Computed values

- Ti₄CoHg₃ in P4/mmm, tetragonal: r²SCAN+rVV10 DOS within ~0.2 eV of E_F 0.589 states/eV per atom, spin polarisation near the Fermi level 26.29 %, maximum local spin moment 1.583 Bohr magnetons
- L10 NbIr, -1.6% biaxial strain parallel to (100): DFT (PBEsol) DOS within ~0.2 eV of E_F 0.773 states/eV per atom, average v_F 6.400 10⁵ m/s, average in-plane normal stress (+ tensile, − compressive) -9.217 GPa